First-principles data

Br4CaCs2 (I4/mmm, #139) by HSE06 → calculated band gap 5.61 eV
MnO8Ta2Zn2 (C2/c, #15) by HSE06 → calculated band gap 4.30 eV
Al2O7Sb2Sr (R32, #155) by DD-r2SCANH with spin-orbit coupling → calculated band gap 5.67 eV
Y5Al3C4 (P4/mbm) by r2SCAN+rVV10 → calculated band gap 0.00 eV
Nb2O7Sn2 (C2/m, #12) by r2SCANh → calculated band gap 2.53 eV; vs expt.: Nb2O7Sn2 (pyrochlore, Fd-3m): band gap 2.4 eV
Cu2OsSc8 (C2/m, #12) by HSE06 → calculated band gap 0.00 eV
Rb3CuSe2 (R-3c) by HSE06 → calculated band gap 2.85 eV
CdC6H6O6N2·5H2O (C2/c, #15) by G0W0 with spin-orbit coupling → calculated band gap 7.23 eV